GW (G0W0 from r2SCAN) predicts that ordered Mg0.5Zn0.5SiN2 (I-4, no. 82) has a computed energy band gap of 4.76 eV.
PET-OMat-S (machine-learned potential) gives ordered Ta0.5Nb0.5B (P4/mmm, no. 123) a mixing energy relative to TaB and NbB in the Fm-3m structure of -0.476 meV/atom.